monoclinic Sn₃ZnSr₃ in C2/m | r²SCAN | plasma frequency 1.30 eV | rms electron group velocity at EF 3.54 ×10⁵ m/s | ρ0 × λ 113 ×10⁻¹⁶ Ω m² | lowest plasma frequency ωp 1.02 eV | largest intraband plasma frequency 1.61 eV | ρλ along the most favorable axis 80.4 ×10⁻¹⁶ Ω m²
orthorhombic GaNiDy in Pnma | r²SCAN | plasma frequency 3.43 eV | rms electron group velocity at EF 3.73 ×10⁵ m/s | ρ0 × λ 16.6 ×10⁻¹⁶ Ω m² | lowest plasma frequency ωp 2.77 eV | largest intraband plasma frequency 3.94 eV | ρλ along the most favorable axis 13.0 ×10⁻¹⁶ Ω m²
orthorhombic Ta₇B₄C₄ in Immm | r²SCAN | plasma frequency 4.07 eV | rms electron group velocity at EF 6.26 ×10⁵ m/s | ρ0 × λ 20.0 ×10⁻¹⁶ Ω m² | lowest plasma frequency ωp 1.97 eV | largest intraband plasma frequency 4.89 eV | ρλ along the most favorable axis 13.8 ×10⁻¹⁶ Ω m²
trigonal In₃TlEu₂ in P3m1 | r²SCAN | plasma frequency 1.75 eV | rms electron group velocity at EF 4.66 ×10⁵ m/s | ρ0 × λ 78.6 ×10⁻¹⁶ Ω m² | lowest plasma frequency ωp 1.29 eV | largest intraband plasma frequency 1.94 eV | ρλ along the most favorable axis 65.2 ×10⁻¹⁶ Ω m²
Hf2FeCoRh2Al2 in P-4m2 | r²SCAN | plasma frequency 2.53 eV | rms electron group velocity at EF 4.71 ×10⁵ m/s | ρ0 × λ 37.3 ×10⁻¹⁶ Ω m² | lowest plasma frequency ωp 2.51 eV | largest intraband plasma frequency 2.55 eV | ρλ along the most favorable axis 36.4 ×10⁻¹⁶ Ω m²
cubic InZnCa₂ in Fm-3m | r²SCAN | plasma frequency 5.48 eV | rms electron group velocity at EF 8.22 ×10⁵ m/s | ρ0 × λ 14.3 ×10⁻¹⁶ Ω m²
Y4Cu3Ga in Pmm2 | r²SCAN | plasma frequency 2.74 eV | rms electron group velocity at EF 2.94 ×10⁵ m/s | ρ0 × λ 21.0 ×10⁻¹⁶ Ω m² | lowest plasma frequency ωp 1.59 eV | largest intraband plasma frequency 3.79 eV | ρλ along the most favorable axis 12.1 ×10⁻¹⁶ Ω m²
monoclinic La₅SrSe₆ in C2/m | r²SCAN+rVV10 | plasma frequency 3.96 eV | rms electron group velocity at EF 5.77 ×10⁵ m/s | ρ0 × λ 19.0 ×10⁻¹⁶ Ω m² | lowest plasma frequency ωp 3.74 eV | largest intraband plasma frequency 4.21 eV | ρλ along the most favorable axis 17.1 ×10⁻¹⁶ Ω m²